DFT results

* Hf (hafnium) in P63/mmc, substitutional copper impurity: r2SCAN μ(Cu) 0.0 μ_B, defect relaxation volume -10.3 Å3, nearest Cu–Hf separation 3.06 Å
* TiN(111) with a complete O monolayer at the would-be N positions and 1/3 ML of H bound to O, O atom (in C4H8O; bonded to C, and to 3 Ti of the surface) of reacted butanal (turned into C4H9O2 (with OH from the slab, on Ti)), coverage = 1.08/nm2: RPBE ΔSCF on r2SCAN+rVV10 geometries (remark: not checked against measurements; an idealized termination; other products may be lower) core-level O 1s binding-energy shift (relative to O bonded to C in gaseous butanal, after adding the adsorbate-free surface's work function) -3.24 eV